First-principles data

| Compound | Symmetry | Functional | Remark | Energy of mixing from CsCdCl2Br and KCdCl2Br in the P4/mmm structure [meV/atom] |
|---|---|---|---|---|
| ordered Cs0.5K0.5CdCl2Br | I4/mmm | HSE | doubtful: the cell and its end members may not have kept one structure | 1.104 |